Calculated properties

Compound & Space group & Case & Method & Remark & Result \\
\hline
Ru (ruthenium) & P6$_3$/mmc, No. 194 & (10$\bar{1}$1)[$\bar{1}$2$\bar{1}$0] shear loading, all other σ$_{ij}$ = 0 & r2SCAN & - & true stress in shear at 1.4% strain 2.81 GPa; true stress in shear at 3.5% strain 7.01 GPa; true stress in shear at 7% strain 13.6 GPa; true stress in shear at 10.5% strain 19.0 GPa \\
ceria (cerium dioxide) & Fm$\bar{3}$m, No. 225 & Ti interstitial defect (Ti$_\text{i}$) & r²SCAN with HSE06 band edges & a lower state may be missing; a further charge may be stable & lower limit of the stable charge states 1 e \\
HfC (hafnium carbide) & Fm$\bar{3}$m, No. 225 & interstitial Zn (Zn$_\text{i}$) diffusion & optB86b-vdW on r²SCAN geometries & not checked against measurements & activation energy for migration in three dimensions 1.64 eV; dissolution energy of Zn at the rate-limiting saddle point (reference: bulk zinc) 8.08 eV \\
a-Ga-Zn-O (cation ratio Ga:Zn = 2:1) & - & O atom (bonded to 3 Ga; 3.43 Å from the defect) at an O vacancy (charge 0; the missing O was bonded to 2 Ga and 1 Zn; nearest metals Ga at 1.4 Å, Zn at 1.7 Å, Ga at 1.8 Å, Zn at 3.3 Å and Ga at 3.5 Å) & r2SCAN & not checked against measurements; a learned potential made the glass; with the core hole its sign may differ & initial-state chemical shift of the O 1s binding energy from its mean in the defect-free film 0.38 eV; initial-state chemical shift of the O 1s XPS binding energy from the same atom's defect-free value -0.03 eV \\
low-cristobalite SiO$_2$(101) with 4.9 F per nm² & - & ligand transfer F* + SnCl4 → Cl* + SnFCl3, which hands Cl to a top Si atom (originally bonded to 3 O and 1 F), 1.63 nm^2 surface supercell & HSE06-D3(BJ)//r²SCAN+rVV10 & r2SCAN+rVV10 missed its lab check on barriers & energy barrier from the adsorbed state 1.63 eV; TS energy relative to separated reactants 1.18 eV; reverse reaction barrier with the products still adsorbed 0.81 eV; overall energy barrier, desorption included (largest energy rise from any state to any later state) 1.63 eV \\
6-atom Pd nanocluster on a single-layer 1T-PtSe$_2$ nanosheet & - & unreacted adsorbed state & PBEsol & the same calculation in r2SCAN+rVV10 missed its lab check; rests on an intact structure that is metastable against reacting with the surface & flat-lying to heaped or upright conversion energy 0.18 eV \\
Ta2C & P-3m1 & N trapped at a vacancy of C & PBEsol on rescaled r²SCAN geometries & not checked against measurements & log10 of the vacancy concentration per host atom required to trap 50% of the N at 100 °C -40.1; log10 of the vacancy concentration per host atom required to trap 50% of the N at 400 °C -22.5; log10 of the vacancy concentration per host atom required to trap 50% of the N at 800 °C -14.3 \\
Ge(111):H (1 H per top Ge) & - & etch step (*Ge)SiHF2 → *GeF + SiHF(g) (SiHF leaving), supercell cross-section 1.25 nm² & r²SCAN+rVV10 & this method missed its lab check on barriers; the products lie above the transition state; the saddle covers only part of the step; the saddle may be that of another motion & E$_{act}$ 2.92 eV; overall activation energy (maximum energy rise from any state to any later state, desorption included) 3.69 eV \\
rutile GeO2 (P42/mnm) with Nb on 6.25% of the Ge sites (2.2×10²¹ cm⁻³) & - & periodic array of neutral dopants, at the undoped r2SCAN lattice, no spin-orbit coupling & r2SCAN & not checked against measurements & niobium character of the conduction band edge 0.7 %; exchange splitting of the conduction band minimum (minority minus majority spin) 0.012 eV \\
amorphous InGaZnO$_4$ cooled from the melt at 3 K/ps & - & O atom (neighbours Ga at 1.85 Å (which has 4 O), Ga at 2.04 Å (5 O), Ga at 2.19 Å (5 O), In at 2.19 Å (7 O)), quenched structure 7, no defects, broadening of 1 eV, energy axis shifted so the ZnO peak matches experiment & r²SCAN with half a core hole & not checked against measurements; a learned potential made the glass & O K-edge XANES peak height (absolute cross section, peak 1 of 3) 1.00 Mb; maximum cross-section σ$_{max}$ of O K-edge absorption peak 2 of 3 1.11 Mb; O K-edge XANES peak cross-section (peak 3 of 3) 0.45 Mb \\
orthorhombic (Pca2_1) Hf$_{0.5}$Zr$_{0.5}$O$_2$(001) ferroelectric capacitor with Ti-terminated TiN(111) electrodes at zero bias & - & 8 cation planes thick, ordered alloy, rock-salt TiN strained to fit the film, single domain, polarization counted from cubic fluorite, with Al in place of all the outermost cations and 1/2 O removed for each outermost cation at its top interface, polarized toward the top interface, at the interface that the polarization points away from & r²SCAN+rVV10 & not checked against measurements; an interface reacted & height of the first electrode layer above the film's outermost cations 2.77 Å; buckling of the first electrode layer 0.17 Å; net Bader charge on the half of the electrode adjacent to the interface 6.15 e/nm²; avg. Bader charge, outermost film O -1.40 e; largest outward offset of the film's O from its terminal cation layer 1.67 Å \\
gas-phase abstraction Cu(P(CH3)3)(acac) + Cl → Cu(CH3C(O)CHC(CH2)O)(P(CH3)3) + HCl & - & acac: acetylacetonate & ωB97X-D3(BJ) & - & R_C–H (reacting bond in reactant 1) 1.10 Å; Mayer's bond order for the reacting carbon-hydrogen bond in the first-listed reactant 0.96; Hirshfeld stockholder charge of the first reactant's copper atom 0.29 e; Hirshfeld charge of the reaction-site C atom in the first reactant -0.12 e \\
tetragonal PTO & - & substitutional Ir impurity at the Ti site (Ir$_\text{Ti}$) & HSE06 & a further charge may be stable & maximum stable charge state, q$_{max}$ 2 e \\
diamond cubic silicon & - & Bi-Pt pair (Bi$_\text{Si}$–Pt$_\text{Si}$), total magnetization (μB): 1 for q = 0, 0 for q = -1, metastable minimum for q = -1 & DD-r²SCAN & the spin is unsure; such values missed their lab check & reorganization energy in charge state 0, from the optimized geometry of charge state -1 0.07 eV; Huang–Rhys factor in charge state 0, starting from the geometry of charge state -1 4.0; effective mode energy in charge state 0, one-dimensional 0/-1 configuration coordinate 18 meV; reorganization energy in charge state -1, from the optimized geometry of charge state 0 0.07 eV; Huang–Rhys factor in charge state -1, starting from the geometry of charge state 0 4.0; effective mode energy in charge state -1, one-dimensional 0/-1 configuration coordinate 18 meV \\
Ruddlesden-Popper Sr$_4$Ti$_3$O$_{10}$ supercell (2 f.u.) containing 1 La on the Sr sublattice and 1 Sc on the Ti sublattice & - & lowest-energy ordering found, stress-free, space group P1, RP reference cell with a ≤ b & LDA & the same calculation in PBEsol on the r2SCAN+rVV10 structure missed its lab check; the Ruddlesden-Popper cell can't hold tilts that may lower it & high-frequency dielectric constant along a 5.45; relative permittivity at optical frequencies for E ∥ b 5.51; cc component of the high-frequency dielectric tensor ε$_∞$ 5.30 \\
hydroxylated α-Al2O3(0001), with 15.3 bridging OH per nm² & - & Cl atom (in Cl3HOW; bonded to W; one of 3 alike) of the adsorbed product of the step O-WCl4* + H2O → O-WCl3(OH)* + HCl (earlier: WCl5 binds at O-H and loses Cl as HCl), coverage 0.73 per nm² & r²SCAN+rVV10 & the product may have lower forms & Cl–W bond length 2.39 Å; height along the surface normal, measured from the adsorbate-free slab's topmost heavy atom 2.7 Å \\
gaseous La(C13H28N3)(C5H5)2 (C13H28N3 has SMILES CC(C)N=C([N-]C(C)C)N(C(C)C)C(C)C) & - & from the crystal with space group P21/c, 4 formula units per primitive cell, hypothetical packing copied from the Y analogue & rev-vdW-DF2 & - & dipole moment 3.27 D; average La–N bond length 2.481 Å; average La–C bond length 2.835 Å \\
CH$_3$I(ads) on the mixed Mo–Si termination of tetragonal MoSi$_2$(110) & - & - & detailed balance with unit sticking on optB88-vdW//rev-vdW-DF2 & the same calculation in rev-vdW-DF2 missed its lab check on binding energies & base-10 logarithm of the desorption rate constant in s⁻¹ at 200 °C 4.8; base-10 logarithm of the desorption rate constant in s⁻¹ at 300 °C 6.6; base-10 logarithm of the desorption rate constant in s⁻¹ at 400 °C 7.8 \\
C-type Dy2O3 & - & Co on Dy's site, on the 8a site with 6 O neighbours at a mean 2.28 Å, with the pure elements as reservoirs & rev-vdW-DF2 with HSE06 band edges & the guest's 4f shell is frozen; not checked against measurements & E$_{form}$ (E$_F$ at midgap) 8.18 eV; favored charge state for the Fermi level at the gap center -1 e \\
a-InGaZnO (In:Ga:Zn = 1:3:6) & - & Zn atom (bonded to 4 O at 1.94 to 2.03 Å), no defects, quench #8 & LAK on r²SCAN geometries & such values missed their lab check; a learned potential made the glass & ⁶⁷Zn quadrupole coupling constant (C_Q) 20.5 MHz \\
HfO2 & Pca21 & Lu on Hf's site, charge +1, spin 1, about C1 symmetry, nucleus: O with 3 Hf at 2.13 to 2.27 Å and 1 O at 2.35 Å, 4.41 Å from the atom with the most spin & HSE06 & a lower, rearranged state exists; the electron may be partly the host's own & p contribution to the site's PAW-sphere spin magnetisation 0.467 electrons \\
a-In-Zn-O (cation ratio In:Zn = 2:1) & - & In atom (bonded to 5 O; to 6 O without the defect; 2.77 Å from the defect) at an O vacancy holding one H (charge +1; as H on metal; the missing O was bonded to 4 In; nearest metals In at 2.1 Å, In at 2.2 Å, In at 2.4 Å, In at 2.8 Å and Zn at 3.7 Å) & LAK on r²SCAN geometries & such values missed their lab check, which had only other elements; a learned potential made the glass; the structure isn't a minimum in HSE06 & C_Q(¹¹⁵In) -98 MHz \\
bare Au(111) & - & ordered monolayer of the phosphonic acid C10H6F17O3P (R-PO(OH)2 → RPO3* + H2, R = 1H,1H,2H,2H-perfluorodecyl), 2.75 molecules per nm², 1 per cell & r²SCAN+rVV10 on rev-vdW-DF2 geometries & this kind of calculation missed its lab check; such changes were mostly too negative; without the herringbone reconstruction & change in work function after coating (Δφ) 2.03 eV \\
a-In-Zn-O (cation ratio In:Zn = 1:5) & - & Zn atom (bonded to 4 O; 3.18 Å from the defect) at interstitial H (charge -1; as H on metal; nearest metals Zn at 1.7 Å, In at 1.9 Å, Zn at 2.7 Å, Zn at 2.8 Å and Zn at 3.0 Å) & LAK on r²SCAN geometries & such values missed their lab check; a learned potential made the glass; usually not the lowest form at this charge; includes a lasting rearrangement of the glass & ⁶⁷Zn quadrupole coupling constant (C_Q) 31.4 MHz \\
a-In-Ga-O (cation ratio In:Ga = 1:1) & - & O atom (bonded to 2 In and 1 Ga; 2.59 Å from the defect) at an O vacancy holding one H (charge -1; as H on metal; the missing O was bonded to 2 In and 2 Ga; nearest metals Ga at 1.9 Å, In at 2.1 Å, In at 2.2 Å, Ga at 2.3 Å and Ga at 3.6 Å) & HSE06 on r²SCAN geometries & such values missed their lab check; a learned potential made the glass; metals trap two of the electrons, and in HSE06 such forms are almost never as stable as charge +1 & ¹⁷O C_Q 5.70 MHz \\
N_Si–H complex near the Si(001)/HfO$_2$ interface & - & d = 8.2 Å into Si, interface 2: lower Si(001)/HfO$_2$ & HSE06 & one site in one model; this method missed its lab check & isotropic 29Si hyperfine parameter at the most spin-polarized atom in charge state +1 -96.4 MHz \\
SiC (silicon carbide) & F$\bar{4}$3m, No. 216 & O interstitial at the C-core Lomer dislocation, Burgers vector 1/2⟨110⟩, line along ⟨110⟩, glide plane (001), core structure: 5/7 ring, one defect per 12.3 Å of line & HSE06 on r²SCAN geometries & the same calculation in r2SCAN missed its lab check in Si; the crystal between the cell's cores is strongly sheared & E$_b$ to the dislocation (E$_b$ > 0 attractive), E$_F$ − E$_{VBM}$ = 0.34 eV 4.20 eV; E$_b$ to the dislocation (E$_b$ > 0 attractive), E$_F$ − E$_{VBM}$ = 2.18 eV 4.20 eV \\
a-Ga-Zn-O (cation ratio Ga:Zn = 5:1) & - & O atom (bonded to 3 Ga; 3.82 Å from the defect) at an O vacancy holding one H (charge +1; as H on metal; the missing O was bonded to 3 Ga; nearest metals Ga at 1.6 Å, Ga at 2.0 Å, Ga at 3.0 Å, Ga at 3.1 Å and Zn at 3.3 Å) & HSE06 on r²SCAN geometries & such values missed their lab check; a learned potential made the glass; includes a lasting rearrangement of the glass & ¹⁷O C_Q 6.21 MHz \\
a-InGaZnO (In:Ga:Zn = 1:4:1) & - & Ga atom (bonded to 4 O; to 5 O without the defect; 2.33 Å from the defect) at interstitial H (charge -1; as a hydroxyl; nearest metals Ga at 2.3 Å, Ga at 2.5 Å, Ga at 2.5 Å, Ga at 2.9 Å and In at 3.3 Å) & r2SCAN & such values missed their lab check; a learned potential made the glass; metals trap two of the electrons, and in HSE06 such forms are almost never as stable as charge +1; includes a lasting rearrangement of the glass & ⁷¹Ga QCC (C_Q) -11.2 MHz; asymmetry parameter η of the electric field gradient tensor 0.56 \\
Al_Si near the interface of the SiO$_2$-capped polar faces of Al$_{0.25}$Ga$_{0.75}$N & - & 5.9 Å inside a-SiO$_2$, from interface 1, the metal face (0001) of Al$_{0.25}$Ga$_{0.75}$N against SiO$_2$, at a 4-fold O-coordinated site & HSE06 & one site in one model; involves a charge at which the stack's own anions bond to each other; this method missed its lab check & ε(+1/0) − E$_{VBM}$, Al$_{0.25}$Ga$_{0.75}$N 0.11 eV; (+1/0) charge transition level below the CBM of Al$_{0.25}$Ga$_{0.75}$N 3.61 eV; E$_t$ − E$_v$ (+1/0), a-SiO$_2$ 1.13 eV; energy from the +1/0 transition level up to the amorphous SiO$_2$ CBM 6.34 eV \\
NiAl (nickel monoaluminide) & Pm$\bar{3}$m, No. 221 & free-standing [111] nanowire (d = 1.92 nm), wire stoichiometry Al$_{61}$Ni$_{61}$, 122-atom 1D unit cell, axial current, 300 K, resolved by projection on spheres around the atoms & r2SCAN & - & ballistic conductance fraction at undercoordinated sites 43.0 % \\
isolated S adatom on the bare GaN(10$\bar{1}$0) surface & - & - & rev-vdW-DF2 & the same calculation in r2SCAN+rVV10 missed its lab check on barriers; the program warned about an electronic state; assumes that the spin changes freely along the path & adatom migration barrier for hopping in the second most favorable direction 1.663 eV \\